DFT results

With DFT (PBEsol), we obtain for Br4 Cs6 O1 in R-3c (remark: doubtful) an orientationally averaged effective hole mass (harmonic average) of 6.878 m₀.